Simulation summary

IrLaPtSn2 (#129) | r²SCAN | bare intraband plasma frequency ħω_p 4.34 eV | smallest principal Drude plasma energy ħω_p 2.55 eV | energy of the lowest plasmon mode 14.10 eV | plasmonic figure of merit −ε′/ε″ at 633 nm 0.30 | opaque-surface solar absorptance α_sol 42 % | VLT (10 nm film) 39 %
LaP2S7Tl2 (#12) | r²SCAN+rVV10 shifted to the HSE06 gap | n (λ = 589 nm, E at 15° to a) 2.45 | refractive index along the b axis at 589 nm 2.57 | refractive index n for 589 nm light polarised at 33° to the c axis 2.60
AgSe8Zr4 (#166) | r²SCAN+rVV10 | real relative permittivity (n² − k²) at 633 nm 11 | optical dielectric constant (imaginary part, 633 nm) 12
Bi2SbSc3 (#71) | r²SCAN+rVV10 | elastic stiffness C44 26.6 GPa | elastic stiffness C55 65.8 GPa | elastic stiffness C66 26.7 GPa
Cd2NaO4Y (#139) | r²SCAN | splitting of the top two valence bands 0.06 eV
As2CaNi (#139) | r²SCAN | electric field gradient Vzz at Ca -0.46 ×10²¹ V/m² | η of the EFG at Ca 0.00 | Ca quadrupolar coupling constant CQ (absolute value) 0.453 MHz | Ca NQR frequency ν_NQR (highest line) 0.097 MHz | electric field gradient Vzz at Ni 1.84 ×10²¹ V/m² | η of the EFG at Ni 0.00
GaMn2O7Sr2Y (#46) | r²SCAN+U | avg. Bader vol. (Sr) 17.0 Å^3 | avg. Bader vol. (Y) 12.8 Å^3 | avg. Bader vol. (Mn) 10.7 Å^3 | avg. Bader vol. (Ga) 9.5 Å^3 | avg. Bader vol. (O) 14.9 Å^3
Cl8CsYZn2 (#148) | r²SCAN+rVV10 | minimum Zn–Cl interatomic distance 2.18 Å | minimum Y–Cl interatomic distance 2.64 Å | minimum Cs–Cl interatomic distance 3.68 Å